DFT results

B2GP-PLYP-D3(BJ)//ωB97X-D3(BJ) run on the gas-phase dissociative ionization e⁻ + AsFCl2 → AsCl2 + F⁺ + 2 e⁻ (remark: not checked against measurements) finished: thermochemical threshold energy at 0 K = 21.84 eV